Calculated properties

Within EAM (force field), a (0001) slab of Pt7Au2 [P-31m] (slab thickness = 13.7 Å) is found to have a surface energy of 2.37 J/m2. Within HSE06 hybrid DFT, a (110) slab of Sr4ZnIn3 [P4/mmm] (slab thickness = 13.9 Å) (remark: doubtful: it includes the strain energy of another functional's geometry) is found to have a surface energy of 0.53 J/m2. Within DFT (PBEsol), a (11-20) slab of Ta4CN3 [P-6m2] (slab thickness = 7.4 Å) is found to have a surface energy of 3.31 J/m2. Within r2SCAN meta-GGA, a (11-20) slab of Ta4SnC2As [P-6m2] (slab thickness = 6.5 Å) is found to have a surface energy of 2.21 J/m2. The (010) surface of CoNiSi2 [Pmc21] (11.5 Å film) was studied in r²SCAN+rVV10 (remark: doubtful: it includes the strain energy of another functional's geometry), where its surface energy equals 3.52 J/m2. Within DFT (PBEsol), the (010) surface of SrAg2GaSn [Imm2] (6.7 Å film) is found to have a surface energy of 0.84 J/m2. Within DFT (PBEsol), a (110) slab of ordered AlP0.5Sb0.5 [I-42d] (slab thickness = 6.2 Å) is found to have a surface energy of 0.82 J/m2. Within HSE06 hybrid DFT, a (100) slab of Hf3Se [I-4] (slab thickness = 10.8 Å) (remark: doubtful: it includes the strain energy of another functional's geometry) is found to have a surface energy of 1.90 J/m2. A (010) slab of Fe2PtNi4 [Cm] (slab thickness = 6.4 Å) was studied in PET-OMat-S (machine-learned potential), where its surface energy equals 2.23 J/m2. A (100) slab of ordered MgS0.8Se0.2 [I4/mmm] (slab thickness = 7.4 Å) was studied in DFT-LDA, where its surface energy equals 0.98 J/m2. The (11-20) surface of Mg8ScPt6 [R-3] (7.7 Å film) was studied in rMS-RPBEl (remark: doubtful: it includes the strain energy of another functional's geometry), where its surface energy equals 1.35 J/m2. Within PET-OMAD-S (machine-learned potential), the (100) surface of RuO2 [P42/mnm] (6.7 Å film) is found to have a surface energy of 1.73 J/m2. A (111) slab of Pd2P [Fm-3m] (slab thickness = 16.3 Å) was studied in r2SCAN meta-GGA, where its surface energy equals 0.80 J/m2. Within r2SCAN meta-GGA, a (001) slab of Zr6Zn5In [Immm] (slab thickness = 13.1 Å) is found to have a surface energy of 1.77 J/m2. Within optB86b-vdW, a (010) slab of strontium metasilicate [Pna21] (slab thickness = 11.3 Å) (remark: doubtful: it includes the strain energy of another functional's geometry) is found to have a surface energy of 0.69 J/m2. Within SCAN+rVV10, a (001) slab of MoAl2 [Cmcm] (slab thickness = 5.5 Å) (remark: doubtful: it includes the strain energy of another functional's geometry) is found to have a surface energy of 2.61 J/m2. A (010) slab of Pt2B [Pnnm] (slab thickness = 13.9 Å) was studied in HSE06 hybrid DFT (remark: doubtful: it includes the strain energy of another functional's geometry), where its surface energy equals 2.06 J/m2. A (110) slab of Co3CuAl4 [P4/mmm] (slab thickness = 6.0 Å) was studied in BEEF-vdW (remark: doubtful: it includes the strain energy of another functional's geometry), where its surface energy equals 2.00 J/m2. Within r2SCAN meta-GGA, a (100) slab of V5GaAl2 [I4/mmm] (slab thickness = 9.1 Å) is found to have a surface energy of 2.13 J/m2. Within DFT (PBEsol), a (10-10) slab of AuNiBi2 [P-3m1] (slab thickness = 11.3 Å) is found to have a surface energy of 0.65 J/m2. Within r²SCAN+rVV10, a (100) slab of YNbSn [P4/nmm] (slab thickness = 6.2 Å) is found to have a surface energy of 1.76 J/m2. A (100) slab of ScTiP [P4/nmm] (slab thickness = 13.0 Å) was studied in PET-OMAD-S (machine-learned potential), where its surface energy equals 1.79 J/m2. A (010) slab of SrMg2O3 [Immm] (slab thickness = 6.2 Å) was studied in HSE06 hybrid DFT, where its surface energy equals 1.01 J/m2. A (100) slab of LaAg5Zn7 [C2] (slab thickness = 4.6 Å) was studied in HSE06 hybrid DFT (remark: doubtful: it includes the strain energy of another functional's geometry), where its surface energy equals 1.02 J/m2. A (010) slab of TaNb2Mo3 [Cmmm] (slab thickness = 4.6 Å) was studied in HISS+SOC (remark: doubtful: it includes the strain energy of another functional's geometry), where its surface energy equals 2.96 J/m2. A (110) slab of ordered Ba0.75Ca0.25 [P4/mmm] (slab thickness = 13.5 Å) was studied in r²SCAN+SOC, where its surface energy equals 0.36 J/m2. Within HSE06 hybrid DFT, a (110) slab of ZrTaC [C2/m] (slab thickness = 6.1 Å) (remark: doubtful: it includes the strain energy of another functional's geometry) is found to have a surface energy of 2.96 J/m2. A (100) slab of PtAl3 [Pnma] (slab thickness = 13.7 Å) was studied in DFT (PBEsol), where its surface energy equals 1.71 J/m2. Within SCAN, a (11-20) slab of TlCdSbCl6 [P312] (slab thickness = 3.4 Å) (remark: doubtful: it includes the strain energy of another functional's geometry) is found to have a surface energy of 0.20 J/m2. The (010) surface of Ti2IrSi2 [C2/m] (3.9 Å film) was studied in DFT (PBEsol), where its surface energy equals 2.40 J/m2. Within r2SCAN meta-GGA, a (10-10) slab of Mg3Sc3CuGe2 [P-62m] (slab thickness = 12.1 Å) is found to have a surface energy of 1.32 J/m2. Within r2SCAN meta-GGA, the (110) surface of BeGeAs2 [I-42d] (15.3 Å film) is found to have a surface energy of 0.94 J/m2.